Computed values

amorphous Si3N4 with 4.3 NH2 and 4.3 NH per nm², reaction C2F3O2* + H2O → CF3COOH + OH* at a full inhibitor layer of CF3COOH (bound by CF3COOH + NH2* → C2O2F3* + NH3; 3.4 per nm²), 1.16 nm² cell, gas at 10 Pa by transition-state theory on optB88-vdW//r2SCAN+rVV10 (remark: r2SCAN+rVV10 missed its lab check on layers' densities and losses; a higher saddle may lie on the way; its edge-sharing tetrahedra may be unusually reactive; one patch of a glass that a learned potential made; the loss may only thin the layer; the slab has a lower form) -> log10 of net reaction events per site per second at 150 °C, disregarding competing reactions -1.3, log10 of net reaction events per site per second at 250 °C, disregarding competing reactions -1.0, log10 of net reaction events per site per second at 350 °C, disregarding competing reactions -0.9, log10 of net reaction events per site per second at 450 °C, disregarding competing reactions -0.7
a-SiO$_2$ (4.1 OH/nm²), reaction O-[C4H12NSi]* + Hf(MeCp)2Me2 → O-Hf(MeCp)2Me* + [C4H12NSi]Me (Hf(MeCp)2Me2 = dimethylbis(methylcyclopentadienyl)hafnium) at a full inhibitor layer of bis(dimethylamino)dimethylsilane (bound by SiMe2(NMe2)2 + H* → SiC4H12N* + C2H7N; 2.1 per nm²), supercell area 1.45 nm², p$_{gas}$ = 10 Pa by transition-state theory on rev-vdW-DF2//r2SCAN+rVV10 (remark: not checked against measurements; a higher saddle may lie on the way; from a constrained structure, not a true saddle; one patch of a glass that a learned potential made; the slab has a lower form; with estimated vibrations) -> log10 of net reaction events per site per second at 150 °C, disregarding competing reactions -26.9, log10 of net reaction events per site per second at 250 °C, disregarding competing reactions -22.4, log10 of net reaction events per site per second at 350 °C, disregarding competing reactions -19.3
clean (110) facet of W, reaction Ru(tmm)(CO)3 → Ru(CO)3* + tmm* (Ru(tmm)(CO)3 = tricarbonyl(trimethylenemethane)ruthenium), supercell area 1.13 nm², p$_{gas}$ = 10 Pa by transition-state theory on optB88-vdW//r2SCAN+rVV10 (remark: r2SCAN+rVV10 missed its lab check on sticking probabilities; a higher saddle may lie on the way; the adsorbed molecule has a nearly broken bond; the product can fall back, so it assumes a further step that takes 1 s; with estimated vibrations) -> log10 of net reaction events per site per second at 150 °C, disregarding competing reactions 2.8, log10 of net reaction events per site per second at 250 °C, disregarding competing reactions 2.5, log10 of net reaction events per site per second at 350 °C, disregarding competing reactions 2.1, log10 of net reaction events per site per second at 450 °C, disregarding competing reactions 1.8
a-Al$_2$O$_3$ (7.2 OH/nm²), reaction Mo(CO)6 → Mo(CO)5* + CO at a full inhibitor layer of (dimethylamino)dimethyl(octyl)silane (bound by SiMe2(nOct)(NMe2) + H* → SiC10H23* + C2H7N; 2.7 per nm²), supercell area 1.11 nm², p$_{gas}$ = 10 Pa by transition-state theory on HSE06-D3(BJ)//r2SCAN+rVV10 (remark: not checked against measurements; from a constrained structure, not a true saddle; one patch of a glass that a learned potential made; the final products' energy is unknown; the slab has a lower form; with estimated vibrations) -> log10 of net reaction events per site per second at 150 °C, disregarding competing reactions -72.8, log10 of net reaction events per site per second at 250 °C, disregarding competing reactions -58.9, log10 of net reaction events per site per second at 350 °C, disregarding competing reactions -49.5
amorphous Ta2O5 with 4.7 OH per nm², reaction C5H13O2Si* + H2O → C5H14O3Si + H* at a full inhibitor layer of trimethoxy(propyl)silane (bound by Si(nPr)(OMe)3 + H* → SiC5H13O2* + CH4O; 1.6 per nm²), 1.27 nm² cell, gas at 10 Pa by transition-state theory on ωB97M-V//r2SCAN+rVV10 (remark: r2SCAN+rVV10 missed its lab check on layers' densities and losses; one patch of a glass that a learned potential made; other bonds change too; the loss may only thin the layer; the slab has a lower form; with estimated vibrations) -> log10 of net reaction events per site per second at 150 °C, disregarding competing reactions -23.0, log10 of net reaction events per site per second at 250 °C, disregarding competing reactions -18.5, log10 of net reaction events per site per second at 350 °C, disregarding competing reactions -15.4, log10 of net reaction events per site per second at 450 °C, disregarding competing reactions -13.1
AlN(0001), with NH2 on three in four of the top Al atoms and NH3 on the rest, carrying the product of Ru(tmm)(CO)3 → Ru(tmm)(CO)2* + CO, reaction Ru(tmm)(CO)2* + H2 → RuH(CO)2(tmm·H)* (and then RuC6H8O2 leaves to the gas), supercell area 1.00 nm², p$_{gas}$ = 10 Pa by transition-state theory on r2SCAN+rVV10 (remark: not checked against measurements; an upper limit; the polar slab has an unscreened field; the precursor's own reaction is doubtful; the saddle may be that of another motion) -> log10 of net reaction events per site per second at 150 °C, disregarding competing reactions -5.8, log10 of net reaction events per site per second at 250 °C, disregarding competing reactions -3.9, log10 of net reaction events per site per second at 350 °C, disregarding competing reactions -2.6, log10 of net reaction events per site per second at 450 °C, disregarding competing reactions -1.7
amorphous HfO2 with 6.7 OH per nm², reaction O-H* + Hf(NMe2)4 → O-Hf(NMe2)3* + HNMe2 (Hf(NMe2)4 = tetrakis(dimethylamido)hafnium) at a full inhibitor layer of methanethiol (bound by MeSH + OH* → CH3S* + H2O; 3.3 per nm²), less one molecule per cell,, 1.19 nm² cell, gas at 10 Pa by transition-state theory on ωB97M-V//r2SCAN+rVV10 (remark: not checked against measurements; one patch of a glass that a learned potential made; with estimated vibrations) -> log10 of net reaction events per site per second at 150 °C, disregarding competing reactions 4.1, log10 of net reaction events per site per second at 250 °C, disregarding competing reactions 4.1, log10 of net reaction events per site per second at 350 °C, disregarding competing reactions 4.0
clean (110) facet of Mo, reaction MoO2Cl2 → MoO2Cl* + Cl* at a full inhibitor layer of trimethoxy(propyl)silane (bound by Si(nPr)(OMe)3 → SiC5H13O2* + CH2O* + ½ H2; 2.0 per nm²), less one molecule per cell,, supercell area 1.54 nm², p$_{gas}$ = 10 Pa by transition-state theory on r2SCAN+rVV10 (remark: not checked against measurements; an unconfirmed saddle; the product can fall back, so it assumes a further step that takes 1 s; with estimated vibrations) -> log10 of net reaction events per site per second at 250 °C, disregarding competing reactions 2.2, log10 of net reaction events per site per second at 400 °C, disregarding competing reactions 1.7, log10 of net reaction events per site per second at 550 °C, disregarding competing reactions 1.4
clean (0001) facet of Ru, reaction Ru(EtCp)2 → C14H17Ru* + H* (by C-H scission; Ru(EtCp)2 = bis(ethylcyclopentadienyl)ruthenium) at a full inhibitor layer of benzenethiol (bound by PhSH → C6H5* + S* + ½ H2; 1.9 per nm²), supercell area 1.57 nm², p$_{gas}$ = 10 Pa by transition-state theory on r2SCAN+rVV10 (remark: not checked against measurements; an unconfirmed saddle; the inhibitors move aside, over an unknown barrier; with estimated vibrations) -> log10 of net reaction events per site per second at 150 °C, disregarding competing reactions -28.7, log10 of net reaction events per site per second at 250 °C, disregarding competing reactions -23.5, log10 of net reaction events per site per second at 350 °C, disregarding competing reactions -20.0
clean TiN(100), reaction RuCp2 → C10H9Ru* + H* (by C-H scission, on the surface's metal atoms; RuCp2 = bis(cyclopentadienyl)ruthenium) at a full inhibitor layer of trimethoxy(propyl)silane (bound by Si(nPr)(OMe)3 → SiC5H13O2* + CH3O*; 1.7 per nm²), supercell area 1.78 nm², p$_{gas}$ = 10 Pa by transition-state theory on optB88-vdW//r2SCAN+rVV10 (remark: not checked against measurements; assumes that the H is carried off; no saddle was found; the products lie above the transition state; with estimated vibrations) -> log10 of net reaction events per site per second at 150 °C, disregarding competing reactions -17.8, log10 of net reaction events per site per second at 250 °C, disregarding competing reactions -14.2, log10 of net reaction events per site per second at 350 °C, disregarding competing reactions -11.7
(0001)-oriented 4H-SiC whose topmost Si atoms each carry one OH, reaction O-H* + MoF6 → O-MoF5* + HF, supercell area 0.98 nm², p$_{gas}$ = 10 Pa by transition-state theory on r2SCAN+rVV10 (remark: this method missed its lab check on sticking probabilities; a higher saddle may lie on the way; an electron probably moves on adsorption; on the hexagonally stacked one of this polytype's two terraces) -> log10 of net reaction events per site per second at 150 °C, disregarding competing reactions 0.3, log10 of net reaction events per site per second at 250 °C, disregarding competing reactions 0.0, log10 of net reaction events per site per second at 350 °C, disregarding competing reactions -0.1, log10 of net reaction events per site per second at 450 °C, disregarding competing reactions -0.2
bare Cu(111), reaction IMe → C5H7N2* + H* (by C-H scission; IMe = 1,3-dimethylimidazol-2-ylidene), 0.88 nm² cell, gas at 10 Pa by transition-state theory on r2SCAN+rVV10 (remark: this method missed its lab check on sticking probabilities; assumes that the H is carried off) -> log10 of net reaction events per site per second at 150 °C, disregarding competing reactions 1.2, log10 of net reaction events per site per second at 250 °C, disregarding competing reactions 3.3, log10 of net reaction events per site per second at 350 °C, disregarding competing reactions 4.2, log10 of net reaction events per site per second at 450 °C, disregarding competing reactions 4.1
clean (0001) facet of Co, reaction Hf(NMe2)4 → Hf(NMe2)3* + NMe2* (Hf(NMe2)4 = tetrakis(dimethylamido)hafnium) at a full inhibitor layer of butanethiol (bound by BuSH → C4H9S* + ½ H2; 6.1 per nm²), less one molecule per cell,, supercell area 1.47 nm², p$_{gas}$ = 10 Pa by transition-state theory on rev-vdW-DF2//r2SCAN+rVV10 (remark: not checked against measurements; a structure isn't fully relaxed; a surface atom is drawn up, over an unknown barrier; from a constrained structure, not a true saddle; the final products' energy is unknown; with estimated vibrations) -> log10 of net reaction events per site per second at 150 °C, disregarding competing reactions -60.8, log10 of net reaction events per site per second at 250 °C, disregarding competing reactions -50.2, log10 of net reaction events per site per second at 350 °C, disregarding competing reactions -43.0
pristine Si–Co–Si trilayer-terminated CoSi$_2$(111), reaction SiMe3(NMe2) → SiMe3* + NMe2* (SiMe3(NMe2) = (dimethylamino)trimethylsilane), supercell area 1.10 nm², p$_{gas}$ = 10 Pa by transition-state theory on r2SCAN+rVV10 (remark: this method missed its lab check on sticking probabilities; the product can fall back, so it assumes a further step that takes 1 s; with estimated vibrations) -> log10 of net reaction events per site per second at 150 °C, disregarding competing reactions -4.7, log10 of net reaction events per site per second at 250 °C, disregarding competing reactions -6.5, log10 of net reaction events per site per second at 350 °C, disregarding competing reactions -7.7, log10 of net reaction events per site per second at 450 °C, disregarding competing reactions -8.5